Calculated properties

Cd4S3Se in Pm by rVV10 (remark: doubtful: it includes the strain energy of another functional's geometry) => heat of formation -0.7 eV atom⁻¹
Ga3PAsSb in Imm2 by PBE+D3 => heat of formation -0.3 eV atom⁻¹
Pt2Ge in P6_3/mmc by TPSS (remark: doubtful: it includes the strain energy of another functional's geometry) => heat of formation -0.3 eV atom⁻¹
Sn8SSe7 in Cm by rev-vdW-DF2 => heat of formation -0.5 eV atom⁻¹
W2S3Te in P3m1 by GGA-PBEsol (remark: doubtful: it includes the strain energy of another functional's geometry) => heat of formation -0.7 eV atom⁻¹
gamma-GeTe in Pnma by LDA (remark: doubtful) => heat of formation -0.1 eV atom⁻¹; vs lab value: GeTe (R3m): formation enthalpy -33.4 kJ/mol (298 K)
CaPI in Fmmm by PET-OMat-S (machine-learned potential) => heat of formation -0.8 eV atom⁻¹
SnGeSTe in R3m by GGA-PBE (remark: doubtful: it includes the strain energy of another functional's geometry) => heat of formation -0.2 eV atom⁻¹
NbTaK2S6 in P4/mmm by GGA-PBE => heat of formation -1.0 eV atom⁻¹
HfSi2 in Fddd by LDA => heat of formation -0.6 eV atom⁻¹
In2GaAs2Sb in P3m1 by GGA-PBE => heat of formation -0.2 eV atom⁻¹
In2Sc3N5 in R-3m by PET-OMat-S (machine-learned potential) => heat of formation -1.0 eV atom⁻¹